DFT results

We ran PET-OMAD-S (machine-learned potential) on MgTaVO6 (space group #8) (remark: doubtful: the cell and its end members may not have kept one structure) and found that its enthalpy of mixing ΔH_mix from the C2/m end members MgV2O6 and MgTa2O6 is 13.60 meV per atom.